Calculated properties

| formula | system | theory | remark | result |
|---|---|---|---|---|
| (0001) surface of β-Si3N4 covered with OH (6.0 nm⁻²) and NH (6.0 nm⁻²) | reaction O-H* + AlMe3 → O-AlMe2* + CH4 (first ligand exchange), A_cell = 1.50 nm² | transition-state theory on HSE06-D3(BJ)//r2SCAN+rVV10 with a CCSD(T) cluster correction | r2SCAN+rVV10 missed its lab check on barriers | log10(k/s⁻¹) from the adsorbed state at 400 °C 7.4 |
| OH-terminated α-cristobalite SiO2(101) with 4.9 OH nm⁻² as single silanols | reaction O-InMe2* + glycol → O-InMe(OCH2CH2OH)* + CH4 (co-reactant's ligand exchange; following O-H* + InMe3 → O-InMe2* + CH4; the grafted In is bonded to one O and one OH of the surface), A_cell = 1.63 nm² | transition-state theory on RPBE//r2SCAN+rVV10 | r2SCAN+rVV10 missed its lab check on barriers | log10(k/s⁻¹) from the adsorbed state at 100 °C -4.9; log10(k/s⁻¹) from the adsorbed state at 200 °C -1.3; log10(k/s⁻¹) from the adsorbed state at 300 °C 1.0; log10(k/s⁻¹) from the adsorbed state at 400 °C 2.7 |
| Si(100)-2×1 fully terminated by H–Si–Si–H dimers | reaction Si-H* + B(OiPr)3 → Si-B(OiPr)2* + iPrOH (ligand exchange on a hydrogen-ended surface), A_cell = 1.18 nm² | transition-state theory on HSE06-D3(BJ)//r2SCAN+rVV10 | not checked against measurements | log10(k/s⁻¹) from the adsorbed state at 100 °C -14.5; log10(k/s⁻¹) from the adsorbed state at 200 °C -8.7; log10(k/s⁻¹) from the adsorbed state at 300 °C -4.9; log10(k/s⁻¹) from the adsorbed state at 400 °C -2.3 |